Simulation summary

orthorhombic Au4Sn3Sb [Pmm2, #25]
functional: r²SCAN+D3(BJ)-ATM
density of states within about 0.4 eV of the Fermi level: 0.416 states/eV per atom

Ag3GaAl2 [Pmmn], neutral Al vacancy, 24-atom cell
functional: mBEEF
density of states within about 0.4 eV of the Fermi level: 0.278 states/eV per atom

monoclinic RhNi2Al4 [C2/m, #12]
functional: r2SCAN
density of states within about 0.4 eV of the Fermi level: 0.221 states/eV per atom

Pd3Au2AgSn6 [C2/m], Ga substituting for Sn (next to 2 Ag, 1 Au and 3 Pd), 1 in 18
functional: MS-B86bl
density of states within about 0.4 eV of the Fermi level: 0.350 states/eV per atom

monoclinic Mg12B23C [C2/m, #12], closely spaced impurity pair
functional: PBEsol
density of states within about 0.4 eV of the Fermi level: 0.214 states/eV per atom
interaction energy of the pair (negative for attraction): 0.517 eV

tetragonal ordered Ba0.5Ca0.5IrN [P-4m2, #115], neutral N self-interstitial, periodic cell with 24 atoms
functional: HSE06
remark: doubtful
density of states within about 0.4 eV of the Fermi level: 0.219 states/eV per atom

tetragonal Pd15CuIn4 [P4/mmm, #123], neutral N interstitial defect, periodic cell with 40 atoms
functional: r²SCAN+D3(BJ)-ATM
density of states within about 0.4 eV of the Fermi level: 0.697 states/eV per atom

hexagonal LaScCu4 [P6/mmm, #191], neutral antisite Sc on the La sublattice, periodic cell with 24 atoms
functional: r2SCAN
density of states within about 0.4 eV of the Fermi level: 0.688 states/eV per atom

monoclinic Ta2CoSi2 [C2/m, #12], substitutional Ni impurity at the Co site, sublattice concentration 1/6
functional: HSE12s
density of states within about 0.4 eV of the Fermi level: 0.305 states/eV per atom

tetragonal Sc4Pd3Zn [P4/mmm, #123]
functional: WC
density of states within about 0.4 eV of the Fermi level: 0.753 states/eV per atom

CrPd3Au2 [P2/m], Pt substituting for Pd (next to 6 Au, 2 Cr and 4 Pd), 1 in 12
functional: HSE06
density of states within about 0.4 eV of the Fermi level: 0.319 states/eV per atom
net spin moment of the cell: 0.001 μB
largest spin moment on one atom: 3.695 μB

Mo3ReSe8 [Imm2], P substituting for Se (site 4 of 4), 1 in 16
functional: GFN1-xTB (tight binding)
remark: doubtful: it relaxed to a cell whose proportions differ from the given one's by over 8%
density of states within about 0.4 eV of the Fermi level: 0.238 states/eV per atom

tetragonal Fe4Al3Ge [P4/mmm, #123], substitutional Zn impurity at the Al site (site 2 of 2), sublattice concentration 1/12
functional: PBEsol
density of states within about 0.4 eV of the Fermi level: 1.026 states/eV per atom
spin polarisation near the Fermi level: -44.92 %
largest spin moment on one atom: 0.909 μB

hexagonal Ca5Bi3 [P63/mcm, #193], substitutional Ge impurity at the Bi site, sublattice concentration 1/12
functional: HSEsol
density of states within about 0.4 eV of the Fermi level: 0.213 states/eV per atom

WMoAl10 [P312]
functional: PBEsol
density of states within about 0.4 eV of the Fermi level: 0.194 states/eV per atom

trigonal K3Ta2PbO9 [P-3m1, #164], neutral K vacancy (site 2 of 2), periodic cell with 30 atoms
functional: HSE06
density of states within about 0.4 eV of the Fermi level: 0.439 states/eV per atom